According to RPBE//rev-vdW-DF2, the reaction Al(CH3)3F* → Al(CH3)2F* + CH3* on Al-terminated Al3Ta(110) (remark: this method puts whole depositions too far uphill) has a ΔE of reaction with adsorbates at infinite separation of -0.36 eV.
According to ωB97M-V//ωB97X-D3(BJ), the gas-phase dissociative electron attachment e⁻ + InMe2I → InMeI⁻ + CH3 (remark: not checked against measurements) has a thermochemical threshold at 0 K of 0.41 eV.